Zn2SeTe in P3m1 (+1.5% shear strain between [1-100] and [0001]) was studied in DFT (PBEsol), where its E_strained − E_unstrained equals 0.367 meV per atom and its τ equals 0.311 GPa. Within HSE06 hybrid DFT, trigonal Zn4S3O in P3m1 (biaxially strained by -1% in the (0001) plane) (remark: doubtful: it includes the strain energy of another functional's geometry) is found to have an E_strained − E_unstrained of 6.207 meV per atom. A sheet of NbSSe (+4.5% uniaxial strain in its plane, at right angles to a shortest lattice vector, other dimensions held) was studied in CHGNet 0.3.0 (machine-learned potential), where its E_strained − E_unstrained equals 9.831 meV per atom and its σ2D (uniaxial, tensile positive) equals 2.182 N/m. Within DFT (PBEsol), orthorhombic Sc5InN6 in Cmmm (biaxially strained by -2% in the (001) plane) is found to have an E_strained − E_unstrained of 13.68 meV per atom and a mean in-plane stress (negative in compression) of -9.877 GPa. cubic Zn4Te3S in P-43m (biaxially strained by -2.4% in the (001) plane) was studied in PET-OMAD-S (machine-learned potential), where its E_strained − E_unstrained equals 6.560 meV per atom and its mean in-plane stress (negative in compression) equals -1.757 GPa. Within PW91, orthorhombic InGaPAs in Pmm2 (biaxially strained by +1% in the (100) plane) is found to have an E_strained − E_unstrained of 1.658 meV per atom and a mean in-plane stress (negative in compression) of 1.177 GPa. hexagonal Fe2CoNi in P-6m2 (biaxially strained by +1% in the (11-20) plane) was studied in MEAM (force field), where its E_strained − E_unstrained equals 2.181 meV per atom and its mean in-plane stress (negative in compression) equals 3.049 GPa. monoclinic Pb2Sn8Se5Te5 in Cm (biaxially strained by -2.4% in the (001) plane) was studied in PET-MAD-S 1.6 (machine-learned potential), where its E_strained − E_unstrained equals 6.651 meV per atom and its mean in-plane stress (negative in compression) equals -1.478 GPa.